Calculated properties

Crystal  Space group  Functional  Remark  ΔEf [eV per atom]
monoclinic ordered Ta₀.₅Nb₀.₅P  Pc  MACE-MPA-0 (machine-learned potential)  -  -0.9
trigonal Ni1 Pd1 Si1  P3m1  SevenNet-0 (machine-learned potential)  -  -0.5
rhombohedral Ca1 Mg3 Te8  R3̄  PBE  doubtful: it includes the strain energy of another functional's geometry  -0.7
orthorhombic Nb2 Si6 Ta1  C222  revTPSS  doubtful: it includes the strain energy of another functional's geometry  -0.7